First-principles data

Calculations on TbBiI6 [No. 5] with r2SCAN+rVV10 (remark: 4f levels left out) yield a formation energy relative to the convex hull of 4 meV/atom, a crystal density of 5.45 g/cm³ and a ΔH_f (incl. SOC) of -1.017 eV/atom.
With r²SCAN, we obtain for Ca2MgIn3 [No. 69] a plasma energy of 3.67 eV, a √⟨v_F²⟩ of 5.91 ×10⁵ m/s, a ρ_0 × λ of 23.7 ×10⁻¹⁶ Ω m², an ω_p,min of 2.98 eV, a maximum Drude plasma frequency of 4.10 eV and a resistivity scaling figure of merit ρλ for the best axis of 20.3 ×10⁻¹⁶ Ω m².
Calculations on Zr3Ir4 [No. 148] with r²SCAN yield an absorptive part of the interband relative permittivity at 0.5 eV of 72, an absorptive part of the interband relative permittivity at 0.75 eV of 61, an absorptive part of the interband relative permittivity at 1 eV of 52, an absorptive part of the interband relative permittivity at 1.25 eV of 37, an absorptive part of the interband relative permittivity at 1.5 eV of 31 and an absorptive part of the interband relative permittivity at 2 eV of 23.
With r²SCAN, we obtain for Sc4N2S3 [No. 12] a stiffness matrix element C46 of -2.5 GPa.
Calculations on La2FeGe2 [No. 12] with r²SCAN yield a resistivity–mean free path product along the worst axis of 164 ×10⁻¹⁶ Ω m².
With r²SCAN, we obtain for Li3PaNp3S8 [R-3m] a conduction-band effective mass parallel to the ab plane of 0.66 m0 and an electron effective mass m_e* along the c direction of 0.90 m0.
With r²SCAN, we obtain for ScCoZn3 [No. 2] a μ_Sc of -0.12 μB and a μ_Co of 0.78 μB.
With r2SCAN shifted to the HSE06 gap, we obtain for Rb2CuAuH6 [No. 139] a refractive index perpendicular to the c axis at 589 nm of 2.82 and a refractive index along the c axis at 589 nm of 1.96.
With r²SCAN, we obtain for ErHSe [P-6m2] an E_f of -1.7 eV/atom.
With r2SCAN+rVV10, we obtain for C20H20N6NiO10 [No. 2] a principal component of the electric field gradient at the nickel site of -9.21 ×10²¹ V/m², an asymmetry parameter η of the Ni EFG tensor of 0.35, a magnitude of the Ni quadrupole coupling constant of 36.1 MHz and a position of the highest-frequency peak in the nickel NQR spectrum of 18.4 MHz.
Calculations on HfMnAu4 [No. 123] with r²SCAN yield an unscreened intraband plasma energy of 4.48 eV, a minimum unscreened ħω_p over polarizations of 3.80 eV, a lowest-energy plasmon of 10.44 eV, a solar absorptance at zero transmittance of 48 %, a visible transmittance T_vis at a film thickness of 10 nm of 28 % and a hyperbolic spectral bandwidth Δ(ħω) of 0.00 eV.
With r²SCAN, we obtain for CaFeB4 [Cmmm] a resistivity–mean free path product along the worst axis of 540 ×10⁻¹⁶ Ω m².